Within PBEsol, Pd₆SeS in Amm2 (1/1 superlattice) is found to have an average volume per atom of 16 A^3/atom.